DFT (LDA) predicts that an atomically thin sheet of In2O (indium(I) oxide) (two layers, parallel, In over a deeper In) has a work function of 4.38 eV.
vdW-DF3-opt2 gives an atomically thin sheet of TaSe2 (tantalum(IV) selenide) (two layers, parallel, Se over Ta) a work function of 4.98 eV.
DFT-r2SCAN predicts that an atomically thin sheet of P1 Se2 Ti2 (two layers, parallel, Se over Se) has a work function of 5.44 eV.
OFR2 predicts that a sheet of Ni3GeTe2 (two layers, parallel, Te over Ge) has a work function of 4.26 eV.
vdW-DF predicts that an atomically thin sheet of As1 Ni2 Se2 (two layers, turned 180°, Se over Se) has a work function of 5.31 eV.
rev-vdW-DF2 gives an atomically thin sheet of C1 Nb1 Se2 Ta1 (two layers, turned 180°, Se over Nb) (remark: doubtful) a work function of 5.20 eV.
r²SCAN+rVV10+SOC predicts that an atomically thin sheet of Mn1 Se1 Te1 (two layers, parallel, Se over Se) (remark: doubtful) has a work function of 4.80 eV.
PBEsol+SOC predicts that a sheet of Mn2Ga2Se5 (two layers, parallel, Se over Ga) has a work function of 4.09 eV.